Calculations on CuSO4 (space group Pban) with HSE yield a calculated minimum vertical gap between the valence and conduction bands of 3.45 eV. With r²SCAN+rVV10, we obtain for triclinic C4H6N2O7SSr (space group #2) a calculated minimum vertical gap between the valence and conduction bands of 3.44 eV.